DFT results

## Ba5Mg4Si4 in I4/m
HSE06 results
computed band gap: 0.0 eV

## IrMg5 in C2/m
r²SCAN results
computed band gap: 0.0 eV

## CsF6Ni2 in Fd-3m
HSE06 results
computed band gap: 0.0 eV

## ClF6NbO2 in Pmmn
HSE06 results
computed band gap: 4.4 eV

## full-Heusler AlCrRu2 in Fm-3m
r²SCAN results
computed band gap: 0.0 eV

## ZnBe2S3 in Fdd2
HSE06 results
computed band gap: 4.1 eV

## NSbSc2 in P4/nmm
HSE06 results
computed band gap: 0.0 eV

## Fr2S5U2 in Cmce
HSE06 results
computed band gap: 2.0 eV

## NSc3Te3 in P21/c
HSE06 results
computed band gap: 1.3 eV

## Tl2Cu(SeO4)2·6H2O in P21/c
HSE06 results
computed band gap: 4.2 eV

## AmMoO5 in P21/c
r²SCAN results
computed band gap: 0.5 eV

## GeSe4Ti in Cmc21
HSE06 results
computed band gap: 0.9 eV

## IrO6SbZn in P42nm
r²SCAN results
computed band gap: 0.6 eV

## AuBaLaS3 in Cmcm
HSE06 results
computed band gap: 2.5 eV

## CoMgO6Te in P-31c
HSE06 results
computed band gap: 2.7 eV

## KFe4HC13O13 in Cc
HSE06 results
computed band gap: 2.7 eV